Computed values

formula	space group	case	theory	remark	result
LaPtNi2	#12	neutral La vacancy (20-fold site), 36-atom cell	PBEsol	doubtful: it relaxed to a cell whose proportions differ from the given one's by over 8%	density of states N(E) averaged over approximately EF ± 0.4 eV 0.902 states/eV per atom; spin polarization P close to the Fermi level -8.07 %; total magnetization of the cell 2.083 Bohr magnetons; largest local spin magnetic moment μ_spin 0.162 Bohr magnetons
LaCo4Al	#187	Ge atom occupying an Al lattice site, 1 in 6	PBEsol	-	density of states N(E) averaged over approximately EF ± 0.4 eV 1.179 states/eV per atom; spin polarization P close to the Fermi level -53.98 %; total magnetization of the cell 23.27 Bohr magnetons; largest local spin magnetic moment μ_spin 1.424 Bohr magnetons
Co4GaAl3	#47	Ge atom occupying an Al lattice site (site 2 of 2), 1 in 12	PBEsol	-	density of states N(E) averaged over approximately EF ± 0.4 eV 0.591 states/eV per atom
MnFe2PdCo2	#10	-	r²SCAN	-	density of states N(E) averaged over approximately EF ± 0.4 eV 0.511 states/eV per atom; spin polarization P close to the Fermi level -48.72 %; largest local spin magnetic moment μ_spin 3.853 Bohr magnetons
Co3Pd2	#194	In atom occupying a Pd lattice site, 25% In	HSE06	doubtful: the cell isn't fully relaxed	density of states N(E) averaged over approximately EF ± 0.4 eV 0.403 states/eV per atom; spin polarization P close to the Fermi level -40.86 %; total magnetization of the cell 12.53 Bohr magnetons; largest local spin magnetic moment μ_spin 2.314 Bohr magnetons
NbNi5	#216	neutral antisite Ni on the Nb sublattice, 24-atom cell	MS-B86bl	-	density of states N(E) averaged over approximately EF ± 0.4 eV 0.996 states/eV per atom; spin polarization P close to the Fermi level -28.98 %; total magnetization of the cell 6.663 Bohr magnetons; largest local spin magnetic moment μ_spin 1.057 Bohr magnetons
Ge8Si5C3	Cm	P substituting for Si (site 1 of 5), 1 in 15	r²SCAN+SOC	-	density of states N(E) averaged over approximately EF ± 0.4 eV 0.144 states/eV per atom
ThCd2	P6/mmm	-	MS-PBEl	-	density of states N(E) averaged over approximately EF ± 0.4 eV 0.733 states/eV per atom
Hf2Te3	#148	-	HSE06	-	density of states N(E) averaged over approximately EF ± 0.4 eV 0.360 states/eV per atom
zeta′-Au5Sn	-	Re atom occupying a Sn lattice site, 1 in 4	r²SCAN	-	density of states N(E) averaged over approximately EF ± 0.4 eV 0.415 states/eV per atom
SnSi3C2Ge2	#6	Nb atom occupying a Sn lattice site (site 1 of 2), 1 in 4	HSE06	-	density of states N(E) averaged over approximately EF ± 0.4 eV 0.143 states/eV per atom
FeCo4	#164	-	r²SCAN+rVV10	-	density of states N(E) averaged over approximately EF ± 0.4 eV 0.742 states/eV per atom; spin polarization P close to the Fermi level -65.89 %; largest local spin magnetic moment μ_spin 2.829 Bohr magnetons
Zr4N5	#12	neutral Zr vacancy (site 1 of 2), 27-atom cell	r²SCAN+SOC	-	density of states N(E) averaged over approximately EF ± 0.4 eV 0.355 states/eV per atom
Zr3CoSi3	#12	Hf atom occupying a Zr lattice site (7-fold site), 1 in 18	HSE12s	-	density of states N(E) averaged over approximately EF ± 0.4 eV 0.375 states/eV per atom
Pt4Cu3Sn	#139	neutral Cu vacancy (next to 4 Cu and 8 Pt), 32-atom cell	HSE06	-	density of states N(E) averaged over approximately EF ± 0.4 eV 0.281 states/eV per atom
Au4In3Sn3Sb2	#8	-	vdW-DF-C09	-	density of states N(E) averaged over approximately EF ± 0.4 eV 0.400 states/eV per atom
FeCo7Ni2	#156	Ru atom occupying a Co lattice site (site 2 of 7), 14.3% Ru	r²SCAN	-	density of states N(E) averaged over approximately EF ± 0.4 eV 0.845 states/eV per atom; spin polarization P close to the Fermi level -49.12 %; total magnetization of the cell 15.1 Bohr magnetons; largest local spin magnetic moment μ_spin 2.881 Bohr magnetons
CrAl8	#139	-	WC	-	density of states N(E) averaged over approximately EF ± 0.4 eV 0.530 states/eV per atom; spin polarization P close to the Fermi level -1.24 %; largest local spin magnetic moment μ_spin 2.219 Bohr magnetons
SrZnGe	#187	-	r²SCAN	-	density of states N(E) averaged over approximately EF ± 0.4 eV 0.301 states/eV per atom; Hill shear modulus 37.67 GPa; E_Hill 90.81 GPa; elastic stiffness constant C11 125.6 GPa; elastic stiffness constant C12 34.71 GPa; elastic stiffness constant C13 15.30 GPa
Co2WSiGe	#63	-	BEEF-vdW	-	density of states N(E) averaged over approximately EF ± 0.4 eV 0.813 states/eV per atom; Hill shear modulus 43.92 GPa; E_Hill 123.0 GPa; highest phonon frequency at q = 0 for the cell used in the calculation 488.6 cm^-1; Poisson's ratio νH in the Hill approximation 0.400; longitudinal sound velocity vl (polycrystalline) 5.072 km s⁻¹
SrCuGe	#187	neutral Cu vacancy, 24-atom cell	HSE06	-	density of states N(E) averaged over approximately EF ± 0.4 eV 0.457 states/eV per atom
TaNb2Ru5	Pbam	-	r²SCAN	-	density of states N(E) averaged over approximately EF ± 0.4 eV 0.505 states/eV per atom
Fe5NiB6	#38	-	r²SCAN	-	density of states N(E) averaged over approximately EF ± 0.4 eV 0.446 states/eV per atom; spin polarization P close to the Fermi level -40.00 %; largest local spin magnetic moment μ_spin 2.115 Bohr magnetons
V2PdCu	#123	-	LDA (VWN)	-	density of states N(E) averaged over approximately EF ± 0.4 eV 1.042 states/eV per atom
1T-tantalum disulfide	-	O atom occupying a S lattice site, 12.5% O	rVV10	-	density of states N(E) averaged over approximately EF ± 0.4 eV 0.493 states/eV per atom
Y3RhSi3	P-1	-	optB88-vdW	-	density of states N(E) averaged over approximately EF ± 0.4 eV 0.602 states/eV per atom
shandite-type Pd3Pb2Se2	-	Sb atom occupying a Pb lattice site (6-fold site), 1 in 8	TM	-	density of states N(E) averaged over approximately EF ± 0.4 eV 0.363 states/eV per atom
CaYAgCu	#216	-	LDA	-	density of states N(E) averaged over approximately EF ± 0.4 eV 0.711 states/eV per atom
RhNiAuIn	#216	-	r²SCAN+rVV10	-	density of states N(E) averaged over approximately EF ± 0.4 eV 0.588 states/eV per atom
TiPdGe	#157	Ru atom occupying a Ti lattice site, 1 in 9	r²SCAN+rVV10	-	density of states N(E) averaged over approximately EF ± 0.4 eV 0.648 states/eV per atom
W2Mo8AlNi	#2	-	HSE06	-	density of states N(E) averaged over approximately EF ± 0.4 eV 0.565 states/eV per atom
nickeline (NiAs)	P63/mmc	neutral As vacancy, 32-atom cell	r²SCAN	-	density of states N(E) averaged over approximately EF ± 0.4 eV 0.536 states/eV per atom